Within PBE0-D3(BJ)/SMD//B3LYP-D4, the aqueous cleavage of the Ge-N bond of Ge(OH)3-NHGe(OH)3 (a cluster model of the oxidised surface of a nitride of Ge) by HF (3 further explicit waters, etchant at 1 mol/L, associative path) (remark: this method missed its lab check) is found to have a free energy of the pre-reaction complex with respect to the isolated reactants at 25 °C of 8.8 kJ/mol, a Gibbs free energy difference ΔG at 25 °C of transition state 1 (Ge-F formation accompanied by H transfer) with respect to the sum of the isolated reactants of 24.6 kJ/mol, a free energy of intermediate 1 (adduct) at 25 °C with respect to the separated reactants of 18.5 kJ/mol, a Gibbs energy ΔG of transition state 2 (transfer of hydrogen) relative to the infinitely separated reactants at 25 °C of 18.5 kJ/mol, a G(INT2, adduct) − G(separated reactants) at 25 °C of -19.6 kJ/mol and a Gibbs energy ΔG of the Ge–N bond-breaking transition state TS3 at 25 °C referenced to infinitely separated reactants of 1.6 kJ/mol.
Within ωB97M-V/SMD//B3LYP-D4, the aqueous oxidation of the Si-H bond of Si(OH)F2-H by H2O2 (3 further explicit waters, etchant at 1 mol/L, multistep oxidation) (remark: this method missed its lab check) is found to have a free energy of the pre-reaction complex with respect to the isolated reactants at 25 °C of 19.9 kJ/mol, a ΔG(INT) vs. separated reactants (adduct, 25 °C) of 43.8 kJ/mol, a free energy of the second transition state (H–O bond forming, Si–H and O–O bonds breaking, hydrogen transfer) with respect to the isolated reactants at 25 °C of 95.0 kJ/mol and a ΔG$_{PC}$ relative to isolated reactants (T = 25 °C) of -435.3 kJ/mol.
Within ωB97M-V/SMD//B3LYP-D4, the aqueous cleavage of the Si-Si bond of SiH2(OH)-Si(SiH3)(GeH3)2 (a cluster model of SiGe) by F⁻ (3 further explicit waters, etchant at 1 mol/L, associative path) (remark: this method missed its lab check) is found to have a free energy of the pre-reaction complex with respect to the isolated reactants at 25 °C of 22.5 kJ/mol, a Gibbs free energy change at 25 °C from the separated reactants to transition state 1 (Si-F bond-forming step) of 42.5 kJ/mol, a free energy of intermediate 1 (adduct) at 25 °C with respect to the separated reactants of 29.3 kJ/mol, a ΔG‡ of TS2 (Si–Si scission, 25 °C) measured from the separated reactants of 48.8 kJ/mol, a Gibbs free energy of the second intermediate (bond cleaved, new group on the central atom) relative to the separated reactants at 25 °C of 13.3 kJ/mol and a TS3 free energy referenced to the free reactants (H transfer, 25 °C) of 25.0 kJ/mol.
Within ωB97M-V/C-PCM//B3LYP-D4, the cleavage of the Zr–O bond by aqueous OH⁻ in the Zr(OH)$_2$F-OZr(OH)$_3$ cluster model of ZrO$_2$ (hydrolytic pathway, 1 M etchant, 3 added explicit waters) (remark: this method missed its lab check; includes the metal's uptake of water; the metal may hold too few waters; forms with a further bridge, which can be much lower, were left out) is found to have a free energy of the pre-reaction complex with respect to the isolated reactants at 25 °C of -158.2 kJ/mol, a free energy change from the separate reactants to the Zr-O bond-breaking transition state at 25 °C of -95.2 kJ/mol and a ΔG$_{PC}$ relative to isolated reactants (T = 25 °C) of -148.7 kJ/mol.
the wet chemical oxidation of the Si-Si bond in silicon (cluster model SiH$_2$(SiH$_3$)-SiH$_3$) by aqueous ClO⁻ (stepwise oxidation mechanism, 3 additional explicit waters, etchant concentration 1 mol/L) was studied in LC-ωPBE-D3(BJ)/SMD//B3LYP-D4 (remark: this method missed its lab check), where its free energy of the pre-reaction complex with respect to the isolated reactants at 25 °C equals 44.3 kJ/mol, its Gibbs free energy change at 25 °C from the separated reactants to transition state 1 (Si-O bond-forming step) equals 57.3 kJ/mol, its ΔG(INT) vs. separated reactants (adduct, 25 °C) equals 53.4 kJ/mol, its Gibbs energy of the second transition state relative to the separated reactants (Si-O forms, Si-Si breaks and O-Cl breaks, 25 °C) equals 81.4 kJ/mol and its ΔG$_{PC}$ relative to isolated reactants (T = 25 °C) equals -432.3 kJ/mol.
H$_3$O⁺-assisted cleavage of the Si–O bond by HF in water for the Si(OSiH$_3$)$_2$(OH)-OSiH$_3$ cluster model of SiO$_2$ (associative mechanism, 3 additional explicit waters, preformed etchant complex at 1 mol/L) was studied in r2SCAN-D4/SMD//B3LYP-D4 (remark: this method missed its lab check), where its free energy of the pre-reaction complex with respect to the isolated reactants at 25 °C equals 24.8 kJ/mol, its Gibbs free energy difference ΔG at 25 °C of transition state 1 (Si-F formation accompanied by H transfer) with respect to the sum of the isolated reactants equals 66.9 kJ/mol, its free energy of intermediate 1 (adduct) at 25 °C with respect to the separated reactants equals 48.2 kJ/mol, its Gibbs energy ΔG of transition state 2 (transfer of hydrogen) relative to the infinitely separated reactants at 25 °C equals 47.6 kJ/mol, its G(INT2, adduct) − G(separated reactants) at 25 °C equals 44.4 kJ/mol and its ΔG$_{PC}$ relative to isolated reactants (T = 25 °C) equals 21.0 kJ/mol.
the aqueous cleavage of the Si-F bond of Si(OSiH3)3-F (a cluster model of fluorinated SiO2) by water (helped by F⁻) (3 additional explicit water molecules, 1 M etchant, associative mechanism) was studied in PBE0-D3(BJ)/SMD//B3LYP-D4 (remark: this method missed its lab check), where its free energy of the pre-reaction complex with respect to the isolated reactants at 25 °C equals 27.0 kJ/mol, its Gibbs free energy change at 25 °C from the separated reactants to transition state 1 (Si-O bond-forming step) equals 55.9 kJ/mol, its free energy of intermediate 1 (adduct) at 25 °C with respect to the separated reactants equals 38.6 kJ/mol, its Gibbs energy ΔG at 25 °C of transition state 2 (2 hydrogen transfers) referenced to infinitely separated reactants equals 45.9 kJ/mol, its G(INT2, adduct) − G(separated reactants) at 25 °C equals 38.6 kJ/mol and its Gibbs energy ΔG of the Si–F bond-breaking transition state TS3 at 25 °C referenced to infinitely separated reactants equals 57.7 kJ/mol.
the aqueous cleavage of the Ti-N bond of Ti(OOH)(OH)2-NHTi(OH)3 (a cluster model of titanium nitride in peroxide) by H2O2 (keeping its O-O bond) (plus 3 explicit H2O, etchant conc. 1 M, route beginning with attachment of the incoming group to the metal) was studied in ωB97M-V/SMD//B3LYP-D4 (remark: this method missed its lab check; includes the metal's uptake of water; the metal may hold too few waters; forms with a further bridge, which can be much lower, were left out), where its free energy of the pre-reaction complex with respect to the isolated reactants at 25 °C equals 13.6 kJ/mol, its Gibbs free energy change at 25 °C from the separated reactants to transition state 1 (Ti-O bond-forming step) equals 23.5 kJ/mol, its G(intermediate) − G(separated reactants) at 25 °C (bond intact, new non-aqua ligand on the metal) equals 5.3 kJ/mol, its ΔG of TS2 vs. separated reactants (Ti–N cleavage, 25 °C) equals 54.2 kJ/mol and its ΔG$_{PC}$ relative to isolated reactants (T = 25 °C) equals -59.7 kJ/mol.
Within r2SCAN-D4/SMD//B3LYP-D4, Si-H scission by HF$_2$⁻ (aq., Si(GeH$_3$)F$_2$-H cluster for SiGe) (3 additional explicit water molecules, 1 M etchant, associative mechanism) (remark: this method missed its lab check) is found to have a free energy of the pre-reaction complex with respect to the isolated reactants at 25 °C of 25.4 kJ/mol, a free energy of intermediate 1 (adduct) at 25 °C with respect to the separated reactants of -5.5 kJ/mol, a ΔG‡ of TS2 (Si–F bond making with H transfer, 25 °C) measured from the separated reactants of 17.5 kJ/mol, a G(INT2, adduct) − G(separated reactants) at 25 °C of 9.5 kJ/mol, a Gibbs energy of the third transition state relative to the separated reactants (Si-H breaks and H transfer, 25 °C) of 2.5 kJ/mol and a ΔG$_{PC}$ relative to isolated reactants (T = 25 °C) of -116.4 kJ/mol.
Within ωB97M-V/SMD//B3LYP-D4, Hf–N bond cleavage in Hf(OH)$_3$-NHHf(OH)$_3$ (a cluster model of an oxidized hafnium nitride surface) by H$_3$PO$_4$ in aqueous solution (plus 3 explicit H2O, etchant conc. 1 M, route beginning with attachment of the incoming group to the metal) (remark: this method missed its lab check; includes the metal's uptake of water; the metal may hold too few waters; forms with a further bridge, which can be much lower, were left out) is found to have a free energy of the pre-reaction complex with respect to the isolated reactants at 25 °C of -138.2 kJ/mol, a Gibbs free energy change at 25 °C from the separated reactants to transition state 1 (Hf-O bond-forming step) of -125.6 kJ/mol, a G(intermediate) − G(separated reactants) at 25 °C (bond intact, new non-aqua ligand on the metal) of -203.6 kJ/mol and a ΔG$_{PC}$ relative to isolated reactants (T = 25 °C) of -253.9 kJ/mol.
Within LC-ωPBE-D3(BJ)/SMD//B3LYP-D4, Si–N bond cleavage in Si(NH$_2$)$_3$-NHCH$_3$ (a cluster model of SiCN) by F⁻ in aqueous solution (3 additional explicit water molecules, 1 M etchant, associative mechanism) (remark: this method missed its lab check) is found to have a free energy of the pre-reaction complex with respect to the isolated reactants at 25 °C of 28.8 kJ/mol, a Gibbs free energy change at 25 °C from the separated reactants to transition state 1 (Si-F bond-forming step) of 80.3 kJ/mol, a free energy of intermediate 1 (adduct) at 25 °C with respect to the separated reactants of 62.2 kJ/mol, a G(INT2, adduct) − G(separated reactants) at 25 °C of 38.6 kJ/mol, a Gibbs energy ΔG of the Si–N bond-breaking transition state TS3 at 25 °C referenced to infinitely separated reactants of 65.3 kJ/mol and a ΔG$_{PC}$ relative to isolated reactants (T = 25 °C) of 10.9 kJ/mol.
the aqueous-phase oxidation of SiH(OH)$_2$-GeH$_3$ (a cluster representing SiGe) at the Si-Ge bond by the HO$_2$⁻ ion (stepwise oxidation mechanism, 3 additional explicit waters, etchant concentration 1 mol/L) was studied in r2SCAN-D4/SMD//B3LYP-D4 (remark: this method missed its lab check), where its free energy of the pre-reaction complex with respect to the isolated reactants at 25 °C equals -19.9 kJ/mol, its Gibbs free energy change at 25 °C from the separated reactants to transition state 1 (Si-O bond-forming step) equals 12.1 kJ/mol, its ΔG(INT) vs. separated reactants (adduct, 25 °C) equals -10.7 kJ/mol, its Gibbs free energy change from the free reactants to the second transition state (Ge–O bond forms as the Si–Ge and O–O bonds break and hydrogen is transferred) at 25 °C equals -22.3 kJ/mol and its ΔG$_{PC}$ relative to isolated reactants (T = 25 °C) equals -478.2 kJ/mol.
Within r2SCAN-D4/SMD//B3LYP-D4, the SiON wet-etch step in which HF cleaves the Si-N bond of the model cluster Si(OSiH$_3$)$_2$(OH)-NHSiH$_3$ in water (3 additional explicit water molecules, 1 M etchant, associative mechanism) (remark: this method missed its lab check) is found to have a free energy of the pre-reaction complex with respect to the isolated reactants at 25 °C of 21.6 kJ/mol, a Gibbs free energy difference ΔG at 25 °C of transition state 1 (Si-F formation accompanied by H transfer) with respect to the sum of the isolated reactants of 47.9 kJ/mol, a free energy of intermediate 1 (adduct) at 25 °C with respect to the separated reactants of 39.0 kJ/mol, a G(INT2, adduct) − G(separated reactants) at 25 °C of -1.0 kJ/mol, a Gibbs energy ΔG of the Si–N bond-breaking transition state TS3 at 25 °C referenced to infinitely separated reactants of 0.4 kJ/mol and a ΔG$_{PC}$ relative to isolated reactants (T = 25 °C) of -24.7 kJ/mol.
Within ωB97M-V/C-PCM//B3LYP-D4, the aqueous cleavage of the B-O bond of [B(OH)F2-OSiH3]⁻ (a cluster model of borosilicate glass) by HF (with 3 extra water molecules treated explicitly, 1 mol L⁻¹ etchant, via a dissociative pathway) (remark: this method missed its lab check) is found to have a free energy of the pre-reaction complex with respect to the isolated reactants at 25 °C of 9.9 kJ/mol, a Gibbs energy of the first transition state relative to the separated reactants (B-O breaks and H transfer, 25 °C) of 64.8 kJ/mol, a ΔG(intermediate) vs. separated reactants (bond broken, site left vacant, 25 °C) of 59.9 kJ/mol and a ΔG$_{PC}$ relative to isolated reactants (T = 25 °C) of -1.9 kJ/mol.
the Si–N bond-breaking reaction between H$_2$PO$_4$⁻ and a cluster mimicking silicon nitride (Si(NH$_2$)$_2$F-NHSiH$_3$) under aqueous conditions (3 additional explicit water molecules, 1 M etchant, associative mechanism) was studied in ωB97M-V/C-PCM//B3LYP-D4 (remark: this method missed its lab check), where its free energy of the pre-reaction complex with respect to the isolated reactants at 25 °C equals 21.4 kJ/mol, its Gibbs free energy difference ΔG at 25 °C of transition state 1 (Si-O formation accompanied by H transfer) with respect to the sum of the isolated reactants equals 26.9 kJ/mol, its free energy of intermediate 1 (adduct) at 25 °C with respect to the separated reactants equals -28.4 kJ/mol, its Gibbs energy ΔG of transition state 2 (transfer of hydrogen) relative to the infinitely separated reactants at 25 °C equals 6.6 kJ/mol and its G(INT2, adduct) − G(separated reactants) at 25 °C equals 4.6 kJ/mol.
the hydrolytic cleavage of the Si–H bond in Si(OH)F$_2$-H in liquid water (+3 explicit H2O, pure H2O, associative) was studied in LC-ωPBE-D3(BJ)/SMD//B3LYP-D4 (remark: this method missed its lab check), where its free energy of the pre-reaction complex with respect to the isolated reactants at 25 °C equals 15.3 kJ/mol, its Gibbs free energy change at 25 °C from the separated reactants to transition state 1 (Si-O bond-forming step) equals 25.6 kJ/mol, its ΔG(INT) vs. separated reactants (adduct, 25 °C) equals 20.2 kJ/mol, its TS2 free energy referenced to the infinitely separated reactants (Si–H bond rupture and 3-fold H transfer, 25 °C) equals 75.6 kJ/mol and its ΔG$_{PC}$ relative to isolated reactants (T = 25 °C) equals -77.6 kJ/mol.
Within LC-ωPBE-D3(BJ)/SMD//B3LYP-D4, Si-Si oxidation in SiH(GeH$_3$)$_2$-SiH$_3$ (SiGe model cluster) by H$_2$O$_2$(aq) (oxidation by a one-step mechanism, 1 mol dm⁻³ etchant, 3 explicit water molecules added) (remark: this method missed its lab check) is found to have a free energy of the pre-reaction complex with respect to the isolated reactants at 25 °C of 27.8 kJ/mol, a Gibbs energy of the transition state relative to the separated reactants (2 Si-O bonds form, Si-Si breaks, O-O breaks and 4 H transfers, 25 °C) of 153.2 kJ/mol and a ΔG$_{PC}$ relative to isolated reactants (T = 25 °C) of -445.9 kJ/mol.
NH$_3$-induced splitting of Si(OH)$_2$F-OSi(OH)$_3$ (SiO$_2$ model cluster) at its Si–O bond under aqueous conditions (3 additional explicit water molecules, 1 M etchant, associative mechanism) was studied in ωB97M-V/C-PCM//B3LYP-D4 (remark: this method missed its lab check), where its free energy of the pre-reaction complex with respect to the isolated reactants at 25 °C equals 2.4 kJ/mol, its Gibbs free energy change at 25 °C from the separated reactants to transition state 1 (Si-N bond-forming step) equals 32.7 kJ/mol, its free energy of intermediate 1 (adduct) at 25 °C with respect to the separated reactants equals 14.9 kJ/mol, its G(TS2) − ΣG(isolated reactants) for the Si–O bond-forming step at 25 °C equals 56.7 kJ/mol, its G(INT2, adduct) − G(separated reactants) at 25 °C equals 48.4 kJ/mol and its G$_{rel}$ of the 3rd TS (3 H transfers, T = 25 °C, separated reactants as reference) equals 90.5 kJ/mol.
Within LC-ωPBE-D3(BJ)/SMD//B3LYP-D4, the aqueous cleavage of the P-O bond of PO(OH)2-OSi(OH)3 (a cluster model of phosphosilicate glass) by HF2⁻ (3 further explicit waters, etchant at 1 mol/L, associative path) (remark: this method missed its lab check) is found to have a free energy of the pre-reaction complex with respect to the isolated reactants at 25 °C of -25.4 kJ/mol, a Gibbs free energy difference ΔG at 25 °C of transition state 1 (P-F formation accompanied by H transfer) with respect to the sum of the isolated reactants of 81.9 kJ/mol, a ΔG(INT) vs. separated reactants (adduct, 25 °C) of 62.0 kJ/mol, a relative Gibbs energy of TS2 at 25 °C (P-O cleavage and 3 H transfers, separated reactants set to zero) of 84.5 kJ/mol and a ΔG$_{PC}$ relative to isolated reactants (T = 25 °C) of -14.3 kJ/mol.
Ge–N bond scission in Ge(OH)$_3$-NHGe(OH)$_3$ (oxidized Ge nitride surface cluster) by aqueous H$_2$O$_2$ with retention of the O–O bond (3 additional explicit water molecules, 1 M etchant, associative mechanism) was studied in PBE0-D3(BJ)/SMD//B3LYP-D4 (remark: this method missed its lab check), where its free energy of the pre-reaction complex with respect to the isolated reactants at 25 °C equals 5.6 kJ/mol, its free energy of intermediate 1 (adduct) at 25 °C with respect to the separated reactants equals 50.6 kJ/mol, its Gibbs energy ΔG of transition state 2 (transfer of hydrogen) relative to the infinitely separated reactants at 25 °C equals 49.1 kJ/mol, its G(INT2, adduct) − G(separated reactants) at 25 °C equals 7.6 kJ/mol, its Gibbs energy ΔG of the Ge–N bond-breaking transition state TS3 at 25 °C referenced to infinitely separated reactants equals 31.8 kJ/mol and its ΔG$_{PC}$ relative to isolated reactants (T = 25 °C) equals 1.7 kJ/mol.
Within ωB97M-V/SMD//B3LYP-D4, the aqueous cleavage of the Ga-O bond of Ga(OH)2(H2O)-OGa(OH)2(H2O) (a cluster model of Ga2O3) by acid hydrolysis with H3O⁺ (3 further explicit waters, etchant at 1 mol/L, hydrolysis) (remark: this method missed its lab check; includes the metal's uptake of water; the metal may hold too few waters; forms with a further bridge, which can be much lower, were left out) is found to have a free energy of the pre-reaction complex with respect to the isolated reactants at 25 °C of -16.0 kJ/mol, a free energy change from the separate reactants to the Ga-O bond-breaking transition state at 25 °C of 20.7 kJ/mol and a ΔG$_{PC}$ relative to isolated reactants (T = 25 °C) of 0.0 kJ/mol.
Within r2SCAN-D4/SMD//B3LYP-D4, Si–N bond cleavage by aqueous HF₂⁻ in the silicon nitride cluster model Si(OH)₃-NHSi(OH)₃ (3 additional explicit water molecules, 1 M etchant, associative mechanism) (remark: this method missed its lab check) is found to have a free energy of the pre-reaction complex with respect to the isolated reactants at 25 °C of -11.1 kJ/mol, a Gibbs free energy change at 25 °C from the separated reactants to transition state 1 (Si-F bond-forming step) of 31.7 kJ/mol, a ΔG(INT) vs. separated reactants (adduct, 25 °C) of -24.5 kJ/mol, a ΔG of TS2 vs. separated reactants (Si–N cleavage, 25 °C) of -14.4 kJ/mol and a ΔG$_{PC}$ relative to isolated reactants (T = 25 °C) of -57.1 kJ/mol.
the aqueous cleavage of the Si-O bond of Si(CH3)3-OSi(OH)3 (a cluster model of a silylated oxide or low-k film) by water (helped by acetic acid) (3 further explicit waters, etchant at 1 mol/L, direct path with no adduct) was studied in PBE0-D3(BJ)/SMD//B3LYP-D4 (remark: this method missed its lab check), where its free energy of the pre-reaction complex with respect to the isolated reactants at 25 °C equals 4.8 kJ/mol, its Gibbs energy of the transition state relative to the separated reactants (Si-O forms, Si-O breaks and H transfer, 25 °C) equals 91.1 kJ/mol and its ΔG$_{PC}$ relative to isolated reactants (T = 25 °C) equals 21.0 kJ/mol.
Within PBE0-D3(BJ)/SMD//B3LYP-D4, HF-induced splitting of Si(GeH$_3$)$_2$F-GeH$_3$ (SiGe model cluster) at its Si–Ge bond under aqueous conditions (3 additional explicit water molecules, 1 M etchant, associative mechanism) (remark: this method missed its lab check) is found to have a free energy of the pre-reaction complex with respect to the isolated reactants at 25 °C of 32.1 kJ/mol, a free energy of TS1 with respect to the isolated reactants at 25 °C (Si–F formation with 2 H transfers) of 39.6 kJ/mol, a ΔG(INT) vs. separated reactants (adduct, 25 °C) of 34.3 kJ/mol, a Gibbs free energy ΔG at 25 °C of the second transition state, in which the Si–Ge bond breaks and H is transferred, referenced to infinitely separated reactants of 85.3 kJ/mol and a ΔG$_{PC}$ relative to isolated reactants (T = 25 °C) of -34.0 kJ/mol.